DFT results

FeMo in Pm-3m by LDA → magnetic moment 0.91 Bohr magnetons per atom
CdMnS2(11-20) slab in R3m, 4.1 Å film by PBEsol (remark: not the ground state) → magnetic moment 1.25 Bohr magnetons per atom
WFeCo2P2 in Pmn21, (100) surface, 5.4 Å film by PBEsol → magnetic moment 0.14 Bohr magnetons per atom
tetragonal ferrous telluride in P4/nmm, atomically thin sheet, 1 layer by LDA → magnetic moment 0.97 Bohr magnetons per atom
TiMn2Sn(1 0 0) slab in Ama2, 4.4 Å film by PBEsol (remark: doubtful) → magnetic moment 1.08 Bohr magnetons per atom
Ti2BiAlO6 in R3 by optB86b-vdW+U → magnetic moment 0.13 Bohr magnetons per atom
V2TaNbO8 in C222 by HSE06 → magnetic moment 0.33 Bohr magnetons per atom
TiMnGa2 in Pmmm by LDA → magnetic moment 0.56 Bohr magnetons per atom
CdCl2-type cobaltous chloride, atomically thin sheet, 1 layer by PBE+U → magnetic moment 1.00 Bohr magnetons per atom
ZnGeFe4O8 in F-43m by rSCAN → magnetic moment 1.29 Bohr magnetons per atom
SrBaIrO4 in I4mm by PBE (remark: doubtful) → magnetic moment 0.06 Bohr magnetons per atom
clinopyroxene CaCoSi2O6 by rVV10+U → magnetic moment 0.30 Bohr magnetons per atom
Ni2MnGa in I4/mmm by PBEsol → magnetic moment 1.01 Bohr magnetons per atom; vs expt.: Ni2MnGa (Fm-3m): saturation moment per atom = 1.05 μB
MnP2SnSe6, sheet by LDA → magnetic moment 0.50 Bohr magnetons per atom
MnFeP2S6 in C2 by rev-vdW-DF2 → magnetic moment 0.78 Bohr magnetons per atom
CoAg(11-20) slab in R-3m, 5.3 Å film by PBEsol → magnetic moment 0.90 Bohr magnetons per atom